First-principles data

Within TM, tetragonal Ru₂IrSi₃(110) surface (#123) (8.3 Å thick film) (remark: doubtful: it includes the strain energy of another functional's geometry) is found to have a γ_surf of 1.51 J m⁻².
orthorhombic Ti₂GaGe₃(110) surface (#38) (7.7 Å thick film) was studied in LDA (remark: doubtful: it includes the strain energy of another functional's geometry), where its γ_surf equals 1.62 J m⁻².
Within HSE, tetragonal TaWMoSi₆(110) surface (#107) (4.5 Å thick film) (remark: doubtful: it includes the strain energy of another functional's geometry) is found to have a γ_surf of 2.41 J m⁻².
orthorhombic La₅CoAu₂(100) surface (#55) (13.5 Å thick film) was studied in rMS-RPBEl (remark: doubtful: it includes the strain energy of another functional's geometry), where its γ_surf equals 0.60 J m⁻².
Within GGA-PBEsol, monoclinic Sr₂Pd₂Zn₃(010) surface (#12) (10.3 Å thick film) is found to have a γ_surf of 0.99 J m⁻².
Within HSE, rhombohedral Ge₅SSe₃Te(11-20) surface (#160) (5.9 Å thick film) is found to have a γ_surf of 0.29 J m⁻².
hexagonal Mg₃Y₃Cu₂Ga(10-10) surface (#189) (12.9 Å thick film) was studied in HISS (remark: doubtful: it includes the strain energy of another functional's geometry), where its γ_surf equals 1.27 J m⁻².
Within MACE-MPA-0 (machine-learned potential), the (100) surface of Sc2AgGa2 (P4/mbm) (13.4 Å film) is found to have a γ_surf of 1.40 J m⁻².
Within r²SCAN, hexagonal LaNiSb(11-20) surface (#194) (4.4 Å thick film) is found to have a γ_surf of 1.03 J m⁻².
Within GGA-PBEsol, the (0001) surface of SrAg2S2 (P-3m1) (13.8 Å film) is found to have a γ_surf of 0.38 J m⁻².
Within r2SCAN+SOC, the (010) surface of Ba2Ir2BGe2 (C2/m) (8.6 Å film) (remark: doubtful: it includes the strain energy of another functional's geometry) is found to have a γ_surf of 1.13 J m⁻².
Within GGA-PBEsol, the (001) surface of Mg5Pt6In (Immm) (6.3 Å film) is found to have a γ_surf of 1.64 J m⁻².
monoclinic BaIrCu(100) surface (#12) (5.3 Å thick film) was studied in HSE (remark: doubtful: it includes the strain energy of another functional's geometry), where its γ_surf equals 0.51 J m⁻².
orthorhombic CuZn₂Al(100) surface (#59) (4.3 Å thick film) was studied in LDA (remark: doubtful: it includes the strain energy of another functional's geometry), where its γ_surf equals 1.43 J m⁻².
monoclinic InAuAs₂(010) surface (#12) (5.5 Å thick film) was studied in r²SCAN, where its γ_surf equals 0.83 J m⁻².
The (100) surface of imiterite (Ag₂HgS₂) (#14) (11.6 Å thick film) was studied in HSE, where its γ_surf equals 0.35 J m⁻².